r2SCAN predicts that CeSi2O6 (space group P-31m) has a V/N of 10.4 Å³/atom.

r2SCAN predicts that Li7O3 (space group P4/nmm) has a V/N of 9.2 Å³/atom.

r2SCAN predicts that GeNb2O5 (space group P1, #1) has a V/N of 14.9 Å³/atom.

r2SCAN gives the Cs-Ni-Pt compound Cs5NiPt3 (space group P-62m, #189) a V/N of 40.2 Å³/atom.